## monolayer CuLaP2Se6 in the CuInP2S6 structure, polar-start relaxation, P pointing up
r²SCAN+rVV10 results
remark: not checked against measurements; another form is lower than the polar one
shortest La–Se bond length for 6-coordinate La: 3.00 Å
maximum La-Se distance for La with 6 neighbors: 3.10 Å
shortest Cu–Se bond length for 6-coordinate Cu: 2.39 Å
maximum Cu-Se distance for Cu with 6 neighbors: 3.57 Å